Calculated properties

ωB97X-D3(BJ) run on gaseous WCl4(OiPr)2⁻, doublet, anion of: tetrachlorodiisopropoxotungsten finished: Hirshfeld charge on the W atom = 0.55 e, least positive Hirshfeld charge on one Cl atom = -0.30 e, most positive Hirshfeld charge on one Cl atom = -0.29 e, Hirshfeld charge on each isopropoxo ligand = -0.18 e, Hirshfeld spin population on the W atom = 0.79, lowest Hirshfeld spin population on one Cl atom = 0.05